1. Mo adatom on Si-terminated Mo3Si(110) at an Si precoverage of 5.9 nm⁻², A = 1.35 nm²: rev-vdW-DF2 (remark: the surface itself rearranges) shortest adsorbate-to-substrate Mo–Si bond distance 2.43 angstrom, shortest Mo_ads–Mo_surf distance 2.49 angstrom